DFT results

Crystal	Symmetry	System	Theory	Remark	Result
W2MoS3Se3	Cm	-	PBE+D3(BJ)	doubtful	electron band mass 0.56 m_0
orthorhombic ZnAs(001) slab	-	11.5 Å film	rev-vdW-DF2	-	IP 4.87 eV
O'3-NaNiO2	C2/m	(100) surface, 7.5 Å film	DFT (PBEsol)	-	net magnetic moment μ 0.25 μ_B/atom
SnSSe	P3m1	2D slab, 3 layers	PBE+D3(BJ)	-	cleavage energy 0.35 J/m²